DFT results

amorphous HfO2 with 6.7 OH per nm², reaction [C6H6N]* + GaCl3 → Cl* + [C6H6N]GaCl2 at a full inhibitor layer of aniline (bound by aniline + OH* → C6H6N* + H2O; 4.2 per nm²), less one molecule per cell,, 1.19 nm² cell; ωB97M-V//r2SCAN+rVV10 (remark: not checked against measurements; one patch of a glass that a learned potential made); reaction energy between isolated reactants and isolated products 0.00 eV
bare W(110), reaction SiMe2(tBu)(NMe2) → SiMe2(tBu)* + NMe2* (SiMe2(tBu)(NMe2) = (tert-butyl)(dimethylamino)dimethylsilane), 1.13 nm² cell; r2SCAN+rVV10; Bader atomic charge of the W atom taking part in the reaction, at the transition state 0.35 e; Bader atomic charge of the Si atom taking part in the reaction, at the transition state 2.01 e; Bader atomic charge of the N atom taking part in the reaction, at the transition state -1.21 e
bare TiN(100), reaction [C6H6N]* + Cu(dmap)2 → dmap* + [C6H6N]Cu(dmap) (Cu(dmap)2 = bis(1-dimethylamino-2-propoxo)copper) at a full inhibitor layer of aniline (bound by aniline → C6H6N* + ½ H2; 4.5 per nm²), 1.78 nm² cell, gas at 10 Pa; transition-state theory on r2SCAN+rVV10 (remark: not checked against measurements; from a constrained structure, not a true saddle; its electronic state is in doubt; the final products' energy is unknown; with estimated vibrations); log10 of the net turnover frequency in s⁻¹ at 150 °C, neglecting competing reactions -57.7; log10 of the net turnover frequency in s⁻¹ at 250 °C, neglecting competing reactions -47.2; log10 of the net turnover frequency in s⁻¹ at 350 °C, neglecting competing reactions -40.1
bare Ru(0001), reaction Al(iBu)3 → Al(iBu)2* + iBu* (Al(iBu)3 = triisobutylaluminium) at a full inhibitor layer of (dimethylamino)trimethylsilane (bound by SiMe3(NMe2) → SiC5H14N* + ½ H2; 1.9 per nm²), less one molecule per cell,, 1.57 nm² cell, gas at 10 Pa; transition-state theory on rev-vdW-DF2//r2SCAN+rVV10 (remark: not checked against measurements; from a constrained structure, not a true saddle; with estimated vibrations); log10 of the net turnover frequency in s⁻¹ at 150 °C, neglecting competing reactions 4.3; log10 of the net turnover frequency in s⁻¹ at 250 °C, neglecting competing reactions 4.1; log10 of the net turnover frequency in s⁻¹ at 350 °C, neglecting competing reactions 3.8
SiOCH model surface of methylated a-SiO2 (2.8 Si-CH3/nm², 1.4 OH/nm²), tris(dimethylamino)silane adsorbed on a full inhibitor layer of (dimethylamino)trimethylsilane (bound by SiMe3(NMe2) + H* → SiC3H9* + C2H7N; 0.7 per nm²), in-plane cell area 1.45 nm²; transition-state theory on rev-vdW-DF2//r2SCAN+rVV10 (remark: not checked against measurements; one patch of a glass that a learned potential made; the slab may have a lower form; with estimated vibrations); k_B T² d ln k_des/dT for molecular desorption at 250 °C 0.59 eV; decadic logarithm of the molecular desorption rate constant in s⁻¹ at 150 °C 11.3; decadic logarithm of the molecular desorption rate constant in s⁻¹ at 250 °C 12.7
clean Cu(111) surface, reaction Si2Cl6 → Si2Cl5* + Cl* at a full inhibitor layer of aniline (bound by aniline → C6H6N* + ½ H2; 5.4 per nm²), less one molecule per cell,, in-plane cell area 1.48 nm²; r2SCAN+rVV10 (remark: an unconfirmed saddle; the inhibitors move aside, over an unknown barrier); Bader atomic charge of the Si atom taking part in the reaction, at the transition state 2.08 e; Bader atomic charge of the Cl atom taking part in the reaction, at the transition state -0.65 e